Simulation summary

r2SCAN meta-GGA run on Sc5CoAg4 (space group P4/mmm), (101) surface, 9.6 Å thick film finished: average nearest-neighbor distance = 2.786 Å, film thickness t from the outermost nuclear positions = 9.465 Å, minimum distance between any two atoms = 2.474 Å
r2SCAN+rVV10 run on alpha-TiCr2, vanadium substituting for chromium, 1 out of 16 finished: substitution energy = -0.1 eV
r2SCAN+D3(BJ) run on Rb2MgCl2I2 (space group I4/mmm), S_I center, 1 out of 10 finished: net magnetic moment of the simulation cell (spin only) = 1 μB, maximum atom-resolved spin moment = 0.660 μB
r2SCAN meta-GGA run on ZnGa3Al12 (space group P4/mmm), Ge substituting for Al (site 3 of 5), 1 in 24 finished: DOS within ~0.4 eV of E_F = 0.340 states/eV per atom
r2SCAN meta-GGA run on Mg5Ag6Cd (space group C2/m) finished: ρ = 6.736 g/cm3, average nearest-neighbor distance = 2.841 Å, average distance d_avg from Cd to the 14 nearest atoms = 3.070 Å
HSE06 hybrid DFT run on Zn3Al2Sn3N8 (space group P-4), Al_i[0] center, 32-site supercell finished: calculated width of the largest electronic gap close to E_F = 0.745 eV, calculated energy gap between occupied and unoccupied states = 0.000 eV
r2SCAN meta-GGA run on Nb5Al (space group Cmmm), (010) surface, 20.4 Å thick film finished: average nearest-neighbor distance = 2.793 Å, film thickness t from the outermost nuclear positions = 18.12 Å, minimum distance between any two atoms = 2.715 Å
DFT (PBEsol) run on Fe2Co3 (space group I4/mmm), Ni_Co center (8-fold site), 1 out of 15 finished: substitution energy = 0.3 eV
DFT (PBEsol) run on Sc5Co2 (space group C2/c), (001) surface, 15.8 Å thick film finished: work function = 3.5 eV
r2SCAN meta-GGA run on Ca2Ir4ZnGe3 (space group P-4m2), V_Ir[0] center (site 3 of 3), 30-site supercell finished: DOS within ~0.4 eV of E_F = 0.365 states/eV per atom
PET-MAD-S 1.6 (machine-learned potential) run on ScZr5Zn4 (space group P4/mmm) (remark: doubtful: it relaxed to a cell whose proportions differ from the given one's by over 8%) finished: elastic constant C44 = 51.82 GPa, polycrystalline Poisson's ratio ν (Hill average) = 0.369, polycrystalline longitudinal sound velocity = 4.449 km/s, v_t (polycrystal) = 2.025 km/s, elastic Debye temperature θ_D = 252.4 K
r2SCAN+rVV10 run on Cd5Zn2S6Se (space group R3m), Zn_Cd[0] center (site 3 of 5), 42-atom cell, chemical potentials of the pure elements (remark: doubtful: it includes the strain energy of another functional's geometry) finished: formation enthalpy = -0.3 eV
PBEsol+DMFT run on CaFeO2Br (space group C2/m) finished: largest long-lived d-shell local moment in the paramagnetic state = 4.712 μB, largest instantaneous d-electron local moment = 4.739 μB
HSE06 hybrid DFT run on BaTiS4 (space group C2/c), (110) surface, 12.7 Å thick film (remark: doubtful: it includes the strain energy of another functional's geometry) finished: surface energy per unit area = 0.3 J m-2
r2SCAN+D3(BJ)+SOC run on Sr4SbAs (space group P4/mmm), Y_Sr center, 1 out of 16 (remark: doubtful: the average over energy may be far from the value at the Fermi level itself, and can even change the other way) finished: DOS within ~0.4 eV of E_F = 0.488 states/eV per atom
DFT (PBEsol) run on Ag2Al2STe3 (space group C2) finished: v_t (polycrystal) = 1.862 km/s, elastic Debye temperature θ_D = 206.9 K